DFT results

r2SCAN predicts that the (102) surface of Zn2TeS (space group I-42d) has an ionization energy of 5.77 eV.
r2SCAN predicts that orthorhombic Ti4MgN2 (space group Cmcm, #63) (remark: the magnetic order is undecided) has a net magnetic moment of 0.00 μB/atom.
r2SCAN gives the F_i defect in monoclinic NbHf2C2 (space group C2/c, #15) a binding energy of one added F atom of 3.81 eV, a volume that one added F atom takes up of 3.1 Å³ and a change of the cell's net moment with one F atom added of 0.00 μB.
r2SCANh predicts that monoclinic ordered Zr0.75Ti0.25Mo2O8 (space group C2, #5) has a net magnetic moment of 0.00 μB/atom.
r2SCAN gives trigonal Al4Fe3Mn2 (space group P-3m1, #164) (treated as non-magnetic) a formation energy of 0.12 eV/atom.
r2SCAN+U gives triclinic ordered Ba0.875Sr0.125NiF4 (space group P1, #1) a shear modulus of 30 GPa and a Young's modulus of 78 GPa.
a search for surface states (r2SCAN) gives monoclinic SnIn2S4 (space group C2/m, #12) a calculated reach of empty surface states into the gap of 0.00 eV, a calculated reach of filled surface states into the gap of 0.00 eV and a calculated part of the gap that surface states fill of 0.00 eV.
r2SCAN predicts that a neutral O vacancy in ScVO4 (space group P2/c) (O-rich) has a formation energy of 3.33 eV.
r2SCAN gives rhombohedral Zr6CN3 (space group R3, #146) a density of 6.79 g/cm³, an energy above competing phases of 86 meV/atom, a cohesive energy of 6.97 eV/atom and a states at Fermi level of 0.61 per eV per atom.
r2SCAN+rVV10 predicts that a (10-11)-oriented rhombohedral PtBrCl surface (space group R-3m, #166) has a surface energy of 0.14 J/m2.
r2SCAN+U+rVV10 gives the (111) surface of CaMo2O4 (space group Fd-3m) a surface energy of 1.78 J/m2.
r2SCAN predicts that a (105)-oriented alpha-ThSi2-type lanthanum digermanide surface has a surface energy of 0.60 J/m2.
r2SCAN+U predicts that Sc3VO6 (space group R-3) (remark: the magnetic order is undecided) has a net magnetic moment of 0.20 μB/atom.
DD-r2SCANH with spin-orbit coupling predicts that tetragonal BeZn3S4 (space group I-42m, #121) has an excess of the least direct gap over the band gap by DD-r2SCANH of 0.00 eV.
r2SCAN predicts that triclinic ordered ZrGe0.125Si0.875 (space group P-1, #2) has a bulk modulus of 147 GPa.
r2SCAN0 predicts that triclinic IrHf7BaO16 (space group P1, #1) (remark: the magnetic order is undecided) has a net magnetic moment of 0.04 μB/atom.
r2SCAN gives MnRhAl2 (space group P4/mmm) a volume of 13.4 Å³/atom.
r2SCAN predicts that TmPtIn (space group P-62m) (remark: 4f levels left out) has a calculated band gap of 0.00 eV.
HSE06 gives tetragonal ordered Mg0.5Cd0.25Zn0.25Se (space group I-42m, #121) a net magnetic moment of 0.00 μB/atom.
r2SCAN+rVV10 predicts that BiCuW2O8 (space group C2/m) has a net magnetic moment of 0.00 μB/atom.
r2SCAN gives tetragonal ZrScN2 (space group P4/mmm, #123) (remark: 100% if the elements aren't told apart) a share of the equilibrium shape on its main form of face of 68 %.
r2SCAN+U gives tetragonal NiMgK2F6 (space group P4/mmm, #123) a calculated band gap of 5.27 eV.
r2SCAN predicts that orthorhombic BiSnPd2 (space group Pmmn, #59) has a shear modulus of 25 GPa and a Young's modulus of 70 GPa.
r2SCAN gives trigonal Ta2NaC3 (space group P-3m1, #164) a bulk modulus of 151 GPa.